Compound & Symmetry & System & Method & Remark & Result \\
\hline
monoclinic HfO2 & P21/c, no. 14 & Na dopant on a Hf site (NaHf), charge state -3, free-carrier scattering neglected, defect concentration 1 × 10²⁰ cm⁻³, directionally averaged & HSE06 (partly with r2SCAN force constants) + T-matrix and Boltzmann transport & the same calculation in r2SCAN missed its lab check on dopants that give free carriers; the defect's scattering is probably a little low; the host's anharmonic force constants fit less well than usual & phonon thermal conductivity at 300 K with defect-induced force-constant changes but no mass difference 9.61 W/(m K) \\
cubic GaAs & - & Zn dopant on a Ga site (ZnGa), [defect] = 1×10²⁰ cm⁻³, q = -1, ignoring scattering from mobile carriers & HSE06 (partly with r2SCAN force constants) + T-matrix and Boltzmann transport & the same calculation in r2SCAN missed its lab check on dopants that give free carriers; the defect's scattering is probably a little low; the change in the bonds probably reaches beyond the atoms calculated & phonon thermal conductivity at 300 K with defect-induced force-constant changes but no mass difference 40.1 W/(m K) \\
wurtzite AlN & P63mc & interstitial C, charge +2, no free-carrier scattering, 1e20 defects/cm³ & HSE06 (partly with r2SCAN force constants) + T-matrix and Boltzmann transport & the same calculation in r2SCAN missed its lab check on dopants that give free carriers; the defect's scattering is probably a little low; from a small supercell, whose images affect the defect strongly; rough, as a distortion around the defect is nearly unstable & 300 K lattice thermal conductivity k_⊥c 99.7 W/(m K); phonon thermal conductivity parallel to the c-axis at T = 300 K 105 W/(m K) \\
wurtzite GaN & P63mc & interstitial H, charge +1, no free-carrier scattering, 1e20 defects/cm³, averaged over directions & HSE06 (partly with r2SCAN force constants) + T-matrix and Boltzmann transport & the same calculation in r2SCAN missed its lab check on dopants that give free carriers; the defect's scattering is probably a little low; rough, as an atom is too loosely held to be harmonic & κ_lat at 300 K with boundary scattering (L = 20 nm) 16.2 W/(m K); κ_lat at 300 K with boundary scattering (L = 100 nm) 34.2 W/(m K); κ_lat at 300 K with boundary scattering (L = 1000 nm) 58.5 W/(m K) \\
monoclinic Ga2O3 & - & As dopant on an O site (AsO), 3-fold O site (2 tetrahedral Ga neighbors), q = +1, without phonon–carrier scattering, n_def = 1e20 cm⁻³, cell with b < c < a & r2SCAN + T-matrix and Boltzmann transport & this method missed its lab check on dopants that give free carriers; the defect's scattering is probably a little low & lattice contribution to the thermal conductivity parallel to a at 300 K 11.0 W/(m K); phonon thermal conductivity in the b direction at 300 K 16.8 W/(m K); κ_ph (⊥ ab, T = 300 K) 14.2 W/(m K) \\
zincite (ZnO) & - & Mo dopant on a Zn site (MoZn), [defect] = 1×10²⁰ cm⁻³, q = +4, ignoring scattering from mobile carriers & PBEsol (partly with r2SCAN force constants) + T-matrix and Boltzmann transport & the same calculation in r2SCAN missed its lab check on dopants that give free carriers; the defect's scattering is probably a little low; the change in the bonds probably reaches beyond the atoms calculated; rough, as a distortion around the defect is nearly unstable & 300 K lattice thermal conductivity k_⊥c 16.6 W/(m K); phonon thermal conductivity parallel to the c-axis at T = 300 K 17.7 W/(m K) \\
4H-SiC & P63mc, no. 186 & Cr dopant on a Si site (CrSi), 4H structure, hexagonal Si lattice site, charge-neutral, spin moment 2 μ_B per defect, 1×10²⁰ defects per cm³ & HSE06 (partly with r2SCAN force constants) + T-matrix and Boltzmann transport & the same calculation in r2SCAN missed its lab check; leaves out scattering by the defect's spin or reorientation; from a small supercell, whose images affect the defect strongly & 300 K lattice thermal conductivity k_⊥c 276 W/(m K); phonon thermal conductivity parallel to the c-axis at T = 300 K 242 W/(m K) \\
3C-GaP & - & - & r2SCAN + Boltzmann transport (3- and 4-phonon scattering) & only informally compared with measurements & κ_L (300 K, isotopically pure) 115 W/(m K) \\
cubic InP & F-43m, no. 216 & B dopant on an In site (BIn), N_defect = 1E+20 cm-3, zero defect charge & HSE06 (partly with r2SCAN force constants) + T-matrix and Boltzmann transport & the same calculation in r2SCAN missed its lab check & lattice thermal conductivity at 300 K with defect scattering from the mass difference only 36.7 W/(m K); phonon thermal conductivity at 300 K with defect-induced force-constant changes but no mass difference 36.5 W/(m K) \\
hexagonal InN & - & vacancy on In's site, [defect] = 1×10²⁰ cm⁻³, q = -3, ignoring scattering from mobile carriers & r2SCAN + T-matrix and Boltzmann transport & this method missed its lab check on dopants that give free carriers; the defect's scattering is probably a little low; a lower structure may have been missed; this charge state may not be the stable one & 300 K lattice thermal conductivity k_⊥c 31.6 W/(m K); phonon thermal conductivity parallel to the c-axis at T = 300 K 34.8 W/(m K) \\
BN & F-43m, no. 216 & Li interstitial (Li_i), q = +1, no scattering by free electrons or holes & r2SCAN + T-matrix and Boltzmann transport & this method missed its lab check on dopants that give free carriers; the defect's scattering is probably a little low & lattice thermal conductivity (LTC) with 1 × 10^17 defects/cm^3 at T = 300 K 814 W/(m K); 300 K lattice thermal conductivity at a defect density of 1E18 cm-3 811 W/(m K); lattice thermal conductivity at 300 K for a defect concentration of 1 × 10¹⁹ cm⁻³ 779 W/(m K); lattice thermal conductivity at 300 K for a defect concentration of 1 × 10²⁰ cm⁻³ 606 W/(m K); lattice part of the thermal conductivity at 300 K with 1 × 10²¹ defects per cm³ 321 W/(m K) \\
ZnInGaO4 & R3m, no. 160 & Y dopant on an In site (YIn), ordered cell, neutral defect density 1e20 cm⁻³ & HSE06 (partly with r2SCAN force constants) + T-matrix and Boltzmann transport & the same calculation in r2SCAN missed its lab check; the real, disordered material conducts heat much less well & 300 K lattice thermal conductivity k_⊥c 27.5 W/(m K); phonon thermal conductivity parallel to the c-axis at T = 300 K 19.3 W/(m K) \\
C & Fd-3m & interstitial Co, charge -1, no free-carrier scattering, 1e20 defects/cm³ & r2SCAN + T-matrix and Boltzmann transport & this method missed its lab check on dopants that give free carriers & κ_lat at 300 K with boundary scattering (L = 20 nm) 55.3 W/(m K); κ_lat at 300 K with boundary scattering (L = 100 nm) 126 W/(m K); κ_lat at 300 K with boundary scattering (L = 1000 nm) 202 W/(m K) \\
ZB InAs & - & Si interstitial (Si_i), [defect] = 1×10²⁰ cm⁻³, q = +2, ignoring scattering from mobile carriers & PBEsol (partly with r2SCAN force constants) + T-matrix and Boltzmann transport & the same calculation in r2SCAN missed its lab check on dopants that give free carriers; the defect's scattering is probably a little low; the host's gap nearly or wholly closes in this functional & κ_L (300 K, massless defect, IFC perturbation only) 13.9 W/(m K) \\
zinc blende AlAs & F-43m, no. 216 & Ge dopant on an As site (GeAs), [defect] = 1×10²⁰ cm⁻³, q = -1, ignoring scattering from mobile carriers & PBEsol (partly with r2SCAN force constants) + T-matrix and Boltzmann transport & the same calculation in r2SCAN missed its lab check on dopants that give free carriers; the change in the bonds probably reaches beyond the atoms calculated & lattice thermal conductivity at 300 K with defect scattering from the mass difference only 70.4 W/(m K) \\
beta-Si3N4 & - & P dopant on a N site (PN), neutral phosphorus relaxed away from the 6h nitrogen position, 1×10²⁰ defects per cm³, mean over crystal directions & HSE06 (partly with r2SCAN force constants) + T-matrix and Boltzmann transport & the same calculation in r2SCAN missed its lab check; may not be converged in the phonon mesh; this method makes the pure crystal's conductivity far too high & lattice thermal conductivity at 300 K with defect scattering from the mass difference only 165 W/(m K); phonon thermal conductivity at 300 K with defect-induced force-constant changes but no mass difference 120 W/(m K) \\